formula  system  method  energy relative to the unstrained cell [meV/atom]  uniaxial stress, positive in tension [GPa]
cubic aluminium arsenide  under uniaxial strain of -1.6% in the [001] direction  DFT-PBEsol  1.306  -1.094